Simulation summary

## Ca₂Pt₂Cd [Immm]
r2SCAN + Boltzmann transport results
remark: this method missed its lab check
phonon-limited electrical resistivity along a at 673 K: 20.5 μΩ·cm
electrical resistivity due to phonon scattering at 673 K, current along b: 24.0 μΩ·cm
ρ_ph along the c axis at 673 K: 32.6 μΩ·cm
average electrical resistivity over crystal directions at 673 K, phonon scattering only: 24.8 μΩ·cm

## WNi4 [I4/m]
r2SCAN with spin–orbit coupling + Boltzmann transport results
remark: the same calculation in r2SCAN missed its lab check
phonon-limited electrical resistivity along a at 673 K: 82.2 μΩ·cm
ρ_ph along the c axis at 673 K: 47.0 μΩ·cm
average electrical resistivity over crystal directions at 673 K, phonon scattering only: 65.8 μΩ·cm

## C14 YOs₂
r2SCAN with spin–orbit coupling + Boltzmann transport results
remark: the same calculation in r2SCAN missed its lab check; the phonons aren't converged; the lattice has imaginary phonons at 295 K in one or more functionals; the mean free path is too short for Boltzmann transport to be reliable
phonon-limited electrical resistivity along a at 673 K: 311 μΩ·cm
ρ_ph along the c axis at 673 K: 181 μΩ·cm
average electrical resistivity over crystal directions at 673 K, phonon scattering only: 251 μΩ·cm

## YCoSi₂ [Cmcm]
PBEsol + Boltzmann transport results
remark: the same calculation in r2SCAN missed its lab check
phonon-limited electrical resistivity along a at 673 K: 50.0 μΩ·cm
electrical resistivity due to phonon scattering at 673 K, current along b: 172 μΩ·cm
ρ_ph along the c axis at 673 K: 38.4 μΩ·cm
average electrical resistivity over crystal directions at 673 K, phonon scattering only: 57.9 μΩ·cm